| Formula | Case | Theory | Remark | Energy relative to adsorbed H [eV] |
|---|---|---|---|---|
| Ru(10-11) with subsurface interstitial H | the most weakly bound atom of an adsorbed layer of 15.1 H atoms/nm² (10 per cell), with the others left on the surface, most stable site 2.15 to 4.3 Å deep | rev-vdW-DF2 | this method missed its lab check on pure metals | 0.78 |
| subsurface interstitial H beneath the ferromagnetic Ni(111) surface | the most weakly bound atom of an adsorbed layer of 14.7 H atoms/nm² (7 per cell), with the others left on the surface, most stable site up to 2.15 Å deep | RPBE on rescaled rev-vdW-DF2 geometries | the same calculation in rev-vdW-DF2 missed its lab check on pure metals | 0.47 |
| subsurface interstitial H under the Si-terminated Mo3Si(110) surface | the most weakly bound atom of an adsorbed layer of 10.3 H atoms/nm² (7 per cell), with the others left on the surface, most stable site 2.15 to 4.3 Å deep | BEEF-vdW on rescaled rev-vdW-DF2 geometries | the same calculation in rev-vdW-DF2 missed its lab check on pure metals | 1.12 |